At the HSE03 level, the (100) surface of WCoPt2 (I4/mmm) (3.8 Å film) (remark: doubtful: it includes the strain energy of another functional's geometry) shows a surface energy γ of 2.10 J m⁻². At the r2SCAN+rVV10+SOC level, the (110) surface plane of tetragonal Hf2RhZn (P4/mmm) (film thickness 9.3 Å) (remark: doubtful: it includes the strain energy of another functional's geometry) shows a surface energy γ of 2.04 J m⁻². At the r²SCAN level, the (100) surface plane of orthorhombic iron monoboride (FeB) (Cmcm) (film thickness 4.2 Å) (remark: doubtful: it includes the strain energy of another functional's geometry) shows a surface energy γ of 3.21 J m⁻². According to GGA-PBEsol, the (10-10) surface plane of hexagonal Mg3CuAl3Ge2 (P-62m) (film thickness 17.4 Å) has a surface energy γ of 0.88 J m⁻². According to r²SCAN, the (001) surface plane of monoclinic RbNaMgO2 (C2/c) (film thickness 9.3 Å) has a surface energy γ of 0.81 J m⁻². At the GGA-PBEsol level, the (100) surface of Y2HfP3 (I4/mmm) (11.6 Å film) shows a surface energy γ of 1.57 J m⁻². At the EAM (force field) level, the (110) surface plane of tetragonal Ag7Cu (P4/mmm) (film thickness 4.0 Å) shows a surface energy γ of 0.98 J m⁻². According to MACE-MPA-0 (machine-learned potential), the (11-20) surface plane of trigonal BaRu2O6 (P-31m) (film thickness 7.9 Å) has a surface energy γ of 0.57 J m⁻². According to r2SCAN+D4, the (100) surface plane of tetragonal Au5Ag4 (I4/mmm) (film thickness 4.3 Å) has a surface energy γ of 1.39 J m⁻². According to GGA-PBEsol, the (100) surface of VPd2NiGe2 (P21/m) (12.4 Å film) has a surface energy γ of 1.12 J m⁻². At the HSE level, the (10-10) surface plane of trigonal ZrNb2CN2 (P-3m1) (film thickness 10.9 Å) (remark: doubtful: it includes the strain energy of another functional's geometry) shows a surface energy γ of 2.27 J m⁻². According to r²SCAN, the (100) surface of MnAl (Pmma) (8.5 Å film) (remark: doubtful) has a surface energy γ of 1.54 J m⁻². At the r²SCAN level, the (110) surface plane of CrB-type HfAl (Cmcm) (film thickness 9.3 Å) shows a surface energy γ of 2.30 J m⁻². At the r²SCAN level, the (110) surface plane of tetragonal Mg4MnPd5 (P4/mmm) (film thickness 6.4 Å) (remark: not the ground state) shows a surface energy γ of 1.31 J m⁻². At the HSEsol level, the (001) surface plane of orthorhombic YZn2Ge2 (Cmcm) (film thickness 7.9 Å) (remark: doubtful: it includes the strain energy of another functional's geometry) shows a surface energy γ of 1.19 J m⁻². According to HSE, the (11-20) surface of LiBeAs (P63mc) (7.7 Å film) has a surface energy γ of 0.84 J m⁻².